Crystal; System; Method; Remark; Apparent activation energy relative to the separated reactants [eV]; Surface reaction barrier starting from the adsorbed state [eV]
non-crystalline HfO₂ with 6.7 surface OH groups per square nanometer; "reaction [C2H5S2]* + HfCl4 → Cl* + [C2H5S2]HfCl3 at a full inhibitor layer of 1,2-ethanedithiol (bound by ethanedithiol + OH* → C2H5S2* + H2O; 3.3 per nm²), 1.19 nm² cell"; HSE06-D3(BJ)//r2SCAN+rVV10; "not checked against measurements; an unconfirmed saddle; one patch of a glass that a learned potential made"; -0.79; 0.48